DFT results

AgGeKO3 (C2/c); DFT (PBEsol); average distance between Ge and its 5 nearest neighbours: 1.873 angstrom
C4GePbSi4Sn2 (Cm); DFT (PBEsol); average distance between Ge and its 5 nearest neighbours: 2.780 angstrom; average distance between Pb and its 5 nearest neighbours: 3.098 angstrom
GeHf2O8Ti (P1); DFT (PBE); average distance between Ge and its 5 nearest neighbours: 1.887 angstrom